DFT results

compound  space group  system  theory  remark  defect formation energy [eV]
Pd2Ca2Sr  P4/mbm  V_{Pd}^0 center, 30-atom cell, chemical potentials of the pure elements  r2SCAN+D3(BJ)  -  1.5
Sn3GeSSe7  P3m1  neutral Sn vacancy (site 1 of 3), 48-atom cell, from the pure elements  rVV10  -  2.0
YAsTe  P4/nmm  Y_{Te}^0 center, 48-atom cell, chemical potentials of the pure elements  MS-PBEl  doubtful: it includes the strain energy of another functional's geometry  1.1
In3Ti5  P6_3/mcm  V_{Ti}^0 center (8-fold site), 32-atom simulation cell, In-rich chemical potentials  PET-OMat-S (machine-learned potential)  -  1.0
Fe15Si  Pm-3m  V_{Fe}^0 center (site 1 of 4), 32-atom simulation cell, Fe-rich chemical potentials  TM  doubtful: it includes the strain energy of another functional's geometry  2.4
Cu4AgCo  P4mm  V_{Co}^0 center, 54-atom cell, chemical potentials of the pure elements  r²SCAN  -  0.8
Cd2HgSeTe2  C2  neutral Hg vacancy, 24-atom cell, from the pure elements  LDA  doubtful: it includes the strain energy of another functional's geometry  1.8
AgLaOSe  P4/nmm  He_{i}^0 center, 32-atom cell, chemical potentials of the pure elements  r2SCAN+D3(BJ)  -  1.0
MnCuCs2Cl6  I4/mmm  V_{Cs}^0 center, 30-atom cell, chemical potentials of the pure elements  SevenNet-0 (machine-learned potential)  -  3.9
Al6NiCo  R3m  V_{Al}^0 center (site 1 of 6), 32-atom cell, chemical potentials of the pure elements  r²SCAN  doubtful: it includes the strain energy of another functional's geometry  0.8
ZrPdGe  P21/m  neutral Pd-on-Zr antisite (next to 5 Ge, 6 Pd and 4 Zr), 36-atom cell, from the pure elements  GGA-PBEsol  -  2.1
YHBr2  R3m  neutral H vacancy, 28-atom cell, from the pure elements  PET-OMat-S+D3(BJ) (machine-learned potential)  -  1.2
AlNi6Zr  P4/mmm  V_{Zr}^0 center, 32-atom cell, chemical potentials of the pure elements  MS-PBEl  doubtful: it includes the strain energy of another functional's geometry  4.2
SnHf3SSe7  P3m1  Sn_{Hf}^0 center (site 3 of 3), 36-atom cell, chemical potentials of the pure elements  r2SCAN+rVV10  doubtful: it includes the strain energy of another functional's geometry  3.8
Y3PdAl5  P31m  neutral Al vacancy (6-fold site), 27-atom cell, from the pure elements  r²SCAN  -  2.5
HfTi5C3N3  P4mm  neutral C vacancy (site 3 of 3), 48-atom cell, from the pure elements  r2SCAN+SOC  -  1.3